[PBE+D3(BJ)] Bi5SbS6 (space group P3m1, No. 156): electronic density of states near the Fermi level (within about 0.4 eV) = 0.149 states/eV per atom
[DFT-PBEsol] MgCr4O8 (space group F-43m), spins alternating (001) planes (remark: doubtful): electronic density of states near the Fermi level (within about 0.4 eV) = 0.628 states/eV per atom
[PW91] Ru2CoPdSi8 (space group R3m, No. 160), at 9 GPa: electronic density of states near the Fermi level (within about 0.4 eV) = 0.336 states/eV per atom
[WC] Hf3SiNb2N6 (space group P-3m1, No. 164): electronic density of states near the Fermi level (within about 0.4 eV) = 0.323 states/eV per atom
[MS2] Mg14HfSn (space group Amm2): electronic density of states near the Fermi level (within about 0.4 eV) = 0.471 states/eV per atom
[revPBE] HfTiV2O8 (space group Cmm2): electronic density of states near the Fermi level (within about 0.4 eV) = 0.352 states/eV per atom, spin polarization around the Fermi energy = 96.60 %, maximum spin magnetic moment on a single atom = 1.183 μ_B
[r²SCAN+rVV10] W2Sn2Se7Te (space group P3m1): electronic density of states near the Fermi level (within about 0.4 eV) = 0.231 states/eV per atom
[PBE+D3(BJ)] WNb3Se7Te (space group P3m1, No. 156), +0.75% biaxial strain in the (0001) plane (remark: doubtful): electronic density of states near the Fermi level (within about 0.4 eV) = 0.593 states/eV per atom
[DFT-PBE] Zr5CuPb3 (space group P63/mcm), +1% biaxial strain in the (10-10) plane: electronic density of states near the Fermi level (within about 0.4 eV) = 0.804 states/eV per atom, total energy per atom referenced to zero strain = 2.737 meV/atom, average in-plane normal stress (+ tensile, − compressive) = 1.940 GPa
[DFT-PBE] LiV2O4 (space group P21/m, No. 11), -1.5% uniaxial strain along [001]: electronic density of states near the Fermi level (within about 0.4 eV) = 0.512 states/eV per atom, spin polarization around the Fermi energy = 91.50 %, maximum spin magnetic moment on a single atom = 1.121 μ_B
[vdW-DF] W3ReS6Se2 (space group P3m1, No. 156): electronic density of states near the Fermi level (within about 0.4 eV) = 0.228 states/eV per atom
[DFT-PBEsol] HfZrMo2O8 (space group C222, No. 21): electronic density of states near the Fermi level (within about 0.4 eV) = 0.365 states/eV per atom, spin polarization around the Fermi energy = 71.00 %
[r²SCAN+rVV10] AuCu3Sn4 (space group C2), -1% biaxial strain in the (001) plane: electronic density of states near the Fermi level (within about 0.4 eV) = 0.314 states/eV per atom
[DFT-PBE] Mo3O (space group P-31c, No. 163), at 1.5 GPa: electronic density of states near the Fermi level (within about 0.4 eV) = 0.794 states/eV per atom
[DFT-r2SCAN] PtCu2O4 (space group I41/a, No. 88): electronic density of states near the Fermi level (within about 0.4 eV) = 0.511 states/eV per atom
[DFT-PBEsol] HfNb5C3N3 (space group Cm): electronic density of states near the Fermi level (within about 0.4 eV) = 0.358 states/eV per atom